| formula | space group | system | functional | remark | result |
|---|---|---|---|---|---|
| Ca3Al3Sn2NbO14 | P321 | - | HSE06+BSE | - | binding energy of the lowest Q = 0 exciton 1.112 eV; energy of the first bright exciton 3.757 eV; refractive index n at 589 nm with electron-hole interaction 1.946 |
| ordered Ba0.25Sr0.75O2 | Fmmm | -3% uniaxial strain along [001] | G0W0+BSE | - | binding energy of the lowest Q = 0 exciton 1.954 eV; refractive index n at 589 nm with electron-hole interaction 1.718 |
| LiNbO3-type zinc metatitanate | - | - | HSE06+BSE | - | binding energy of the lowest Q = 0 exciton 0.475 eV; energy of the first bright exciton 4.213 eV; refractive index n at 589 nm with electron-hole interaction 2.440 |
| beta-krypton difluoride | - | - | HSE06+BSE | - | binding energy of the lowest Q = 0 exciton 4.533 eV; energy of the first bright exciton 4.258 eV |
| lead metaborate (PbB2O4) | Cccm | - | HSE06+BSE | - | binding energy of the lowest Q = 0 exciton 0.591 eV; 589 nm reflectivity 13.66 %; n(589 nm) 2.172 |
| C4H8N2S2 | C2/c | at 4 GPa | HSE06+BSE | - | binding energy of the lowest Q = 0 exciton 1.242 eV; energy of the first bright exciton 4.206 eV; refractive index n at 589 nm with electron-hole interaction 2.072 |
| perovskite lanthanum lutetium oxide | - | - | HSE06+BSE | doubtful | binding energy of the lowest Q = 0 exciton 0.677 eV; energy of the first bright exciton 5.718 eV; refractive index n at 589 nm with electron-hole interaction 2.022 |
| indium vanadate (InVO4) | Cmcm | at 5 GPa | HSE06+BSE | - | binding energy of the lowest Q = 0 exciton 1.359 eV; energy of the first bright exciton 3.592 eV; refractive index n at 589 nm with electron-hole interaction 2.042 |